Calculated properties

crystal; space group; case; method; result
TbAsTe; Pnma, #62; -; DFT-r2SCAN; volume 25.7 Å³/atom
rhombohedral Th2Fe7; -; (0001)-oriented surface; RPBE; "adsorption energy of atomic hydrogen at the GGA-RPBE level -0.52 eV; E_ads of OH (RPBE) -1.41 eV; relative adsorption energy E_ad(H) − E_ad(OH) at the RPBE level 0.90 eV"
Ta2Cu; I4/mcm; (100) surface; DFT-r2SCAN; E_surf 2.75 J m⁻²
Cd8Zn23CrTe32; P-42m; -; r2SCAN+rVV10; B_0 49 GPa
Ca3YTe4; Cmmm, #65; -; r2SCAN+rVV10; "volumetric mass density 4.84 g cm⁻³; signed distance to the hull of all other phases (positive above) 21 meV per atom; cohesive energy 4.44 eV atom⁻¹; N(E_F) 0.28 per eV per atom"
AlN; Fm-3m, #225; beryllium dopant on an aluminum site (BeAl); the study of a defect (r2SCAN, against HSE06's band edges, with one trapped carrier's self-interaction removed); E_form (mid-gap Fermi level, growth conditions favoring the defect) 0.33 eV
PNF2; Cmc21; C on N's site; the study of a defect (r2SCAN+rVV10, against HSE06's band edges); E_form (mid-gap Fermi level, growth conditions favoring the defect) 2.75 eV
In3PS3; Pmn2_1, #31; -; a fit to the RPA's screening (on r2SCAN's bands); inverse screening radius 1.20 Å⁻¹